Simulation summary

Q: What does r2SCAN give for Hf(Al) in theta-aluminum oxide (Al site with O coordination number 6 and average bond distance 1.93 Å, supercell moment 1 μB for charge 0, 0 μB for charge -1) (remark: such values missed their lab check)?
A: The FWHM at 0 K of the luminescence from hole capture by a centre of charge -1 is 0.73 eV.

Q: What does DD-r2SCAN give for the S(Si)-Au(Si) complex in diamond cubic silicon (M_tot = 2 μ_B at q = +1, M_tot = 1 μ_B at q = 0) (remark: the spin is unsure; such values missed their lab check)?
A: The luminescence band width at 0 K for capture of an electron by the defect with charge +1 is 0.11 eV and the FWHM at 0 K of the luminescence from hole capture by a centre of charge 0 is 0.12 eV.

Task: estimate the HSE06 result for Pd on Al's site in wurtzite AlN [P63mc] (net spin 1 μB at charge +2 and 2 μB at charge +1) (remark: such values missed their lab check).
Answer: luminescence band width at 0 K for capture of an electron by the defect with charge +2 0.51 eV

Task: estimate the HSE06 result for N(i) in 3C-silicon carbide [F-43m] (M_tot = 1 μ_B at q = +2, M_tot = 0 μ_B at q = +1) (remark: the spin is unsure; such values missed their lab check).
Answer: luminescence band width at 0 K for capture of an electron by the defect with charge +2 0.44 eV

Q: What does r2SCAN give for the Va(Ga)-Fe(Ga) complex in hexagonal gallium(III) nitride (M_tot = 5 μ_B at q = -1, M_tot = 6 μ_B at q = -2) (remark: may be a broken-symmetry spin state; the spin is unsure; a lower electronic state was found; such values missed their lab check)?
A: The FWHM at 0 K of the luminescence from hole capture by a centre of charge -2 is 0.34 eV.

Task: estimate the DD-r2SCAN result for N(O) in monoclinic zirconium dioxide [P21/c] (3-fold Zr-coordinated O site, mean distance 2.09 Å, total magnetic moment 1 μB for q = +4 and 0 μB for q = +3, metastable configuration for q = +4) (remark: it has rearranged away from the named sites; one charge is never the lowest (negative U); the spin is unsure; such values missed their lab check).
Answer: luminescence band width at 0 K for capture of an electron by the defect with charge +4 0.62 eV

Q: What does DD-r2SCAN give for C on O's site next to La on Hf's site in monoclinic HfO2 [P21/c] (on the O site with 3 Hf neighbours at a mean 2.08 Å, net spin 0 μB at charge +3 and 1 μB at charge +2) (remark: it has rearranged away from the named sites; such values missed their lab check)?
A: The luminescence band width at 0 K for capture of an electron by the defect with charge +3 is 0.55 eV.

Q: What does DD-r2SCAN give for Se(O) in bixbyite indium(III) oxide (M_tot = 1 μ_B at q = +3, M_tot = 0 μ_B at q = +2, metastable state at q = +2) (remark: it has rearranged away from the named sites; one charge is never the lowest (negative U); such values missed their lab check)?
A: The luminescence band width at 0 K for capture of an electron by the defect with charge +3 is 0.45 eV.

Task: estimate the DD-r2SCAN result for Ag on Ga's site in zinc-blende GaAs [F-43m] (net spin 1 μB at charge -1 and 0 μB at charge -2) (remark: such values missed their lab check).
Answer: luminescence band width at 0 K for capture of an electron by the defect with charge -1 0.10 eV and FWHM at 0 K of the luminescence from hole capture by a centre of charge -2 0.09 eV

Task: estimate the HSE06 result for Sb(La) in A-lanthana (M_tot = 1 μ_B at q = -1, M_tot = 0 μ_B at q = -2, metastable state at q = -2) (remark: one charge is never the lowest (negative U); the host also self-traps holes; such values missed their lab check).
Answer: FWHM at 0 K of the luminescence from hole capture by a centre of charge -2 0.44 eV

Q: What does HISS give for N on O's site in anatase TiO2 [I41/amd] (net spin 1 μB at charge 0 and 0 μB at charge -1) (remark: one charge is never the lowest (negative U); the host also self-traps holes; such values missed their lab check)?
A: The FWHM at 0 K of the luminescence from hole capture by a centre of charge -1 is 0.68 eV.

Task: estimate the HISS result for Na(Ga) in monoclinic gallium(III) oxide (Ga site with O coordination number 6 and average bond distance 2.00 Å, supercell moment 2 μB for charge +2, 1 μB for charge +1) (remark: such values missed their lab check).
Answer: luminescence band width at 0 K for capture of an electron by the defect with charge +2 0.60 eV

Task: estimate the HSE06 result for Os(Sn) in rutile stannic oxide (M_tot = 1 μ_B at q = +3, M_tot = 0 μ_B at q = +2) (remark: such values missed their lab check).
Answer: luminescence band width at 0 K for capture of an electron by the defect with charge +3 0.45 eV

Task: estimate the DD-r2SCAN result for Ta on Ga's site in CuAu-I ordered InGaAs2 [P-4m2] (net spin 0 μB at charge +2 and 1 μB at charge +1) (remark: such values missed their lab check).
Answer: luminescence band width at 0 K for capture of an electron by the defect with charge +2 0.12 eV

Task: estimate the DD-r2SCAN result for the Si(N)-Mg(Si) complex in β-silicon nitride (3-fold Si-coordinated N site, mean distance 1.74 Å, total magnetic moment 0 μB for q = -1 and 1 μB for q = -2, metastable configuration for q = -1) (remark: such values missed their lab check).
Answer: luminescence band width at 0 K for capture of an electron by the defect with charge -1 0.62 eV and FWHM at 0 K of the luminescence from hole capture by a centre of charge -2 0.47 eV

Q: What does r2SCAN give for H(i) in zinc-blende gallium(III) phosphide (M_tot = 1 μ_B at q = 0, M_tot = 0 μ_B at q = -1, metastable state at q = -1) (remark: one charge is never the lowest (negative U); such values missed their lab check)?
A: The luminescence band width at 0 K for capture of an electron by the defect with charge 0 is 0.16 eV and the FWHM at 0 K of the luminescence from hole capture by a centre of charge -1 is 0.17 eV.